Q: What does r2SCAN meta-GGA give for the point defect Hg(Hf) in monoclinic hafnia (q = -2) (remark: such values missed their lab check)?
A: The O 1s BE shift vs. defect-free bulk in the initial-state approximation (single atom 2.5 Å from the defect centre, higher-valued of 2 environments at this distance) is -0.78 eV, the initial-state shift in O 1s core-electron binding energy (ΔCEBE) from its perfect-crystal value, for a single atom 3.6 Å from the defect center is -0.43 eV and the initial-state shift in O 1s core-electron binding energy (ΔCEBE) from its perfect-crystal value, for a single atom 4.6 Å from the defect center is -0.60 eV.

Task: estimate the r2SCAN meta-GGA result for a nearest-neighbor N(O)–Ga(Al) pair in α-aluminum oxide (q = -1) (remark: such values missed their lab check).
Answer: initial-state O 1s core-level binding-energy shift relative to the perfect crystal (single atom 2.3 Å from the defect center, lower value of the 2 inequivalent sites at that distance) -0.73 eV, O 1s BE shift vs. defect-free bulk in the initial-state approximation (single atom 2.3 Å from the defect centre, higher-valued of 2 environments at this distance) -0.60 eV, ΔEB(O 1s) relative to the perfect crystal (initial state, mean of 2 atoms 2.4 Å from the defect centre) -0.26 eV, initial-state shift in O 1s core-electron binding energy (ΔCEBE) from its perfect-crystal value, for a single atom 2.8 Å from the defect center -0.67 eV, initial-state shift in O 1s core-electron binding energy (ΔCEBE) from its perfect-crystal value, for a single atom 2.9 Å from the defect center -0.44 eV and initial-state shift in O 1s core-electron binding energy (ΔCEBE) from its perfect-crystal value, for a single atom 3.0 Å from the defect center -0.44 eV

Task: estimate the r2SCAN meta-GGA result for a nearest-neighbor Na(i)–N(O) pair in alpha-quartz silica (q = 0) (remark: such values missed their lab check).
Answer: initial-state shift in O 1s core-electron binding energy (ΔCEBE) from its perfect-crystal value, for a single atom 2.2 Å from the defect center -0.16 eV, initial-state shift in O 1s core-electron binding energy (ΔCEBE) from its perfect-crystal value, for a single atom 2.8 Å from the defect center 0.53 eV, initial-state O 1s core-level binding energy shift relative to pristine bulk for an atom 2.9 Å from the defect center (3rd highest value among 3 inequivalent site types at that distance) -0.61 eV, O 1s BE shift vs. defect-free bulk in the initial-state approximation (single atom 2.9 Å from the defect centre, 2nd highest in value of 3 environments at this distance) -0.54 eV, oxygen 1s initial-state core-level shift (CLS) in binding energy with respect to the pristine crystal, for the one atom with the highest value among 3 inequivalent types 2.9 Å from the center of the defect 0.55 eV and initial-state shift in O 1s core-electron binding energy (ΔCEBE) from its perfect-crystal value, for a single atom 3.1 Å from the defect center -0.44 eV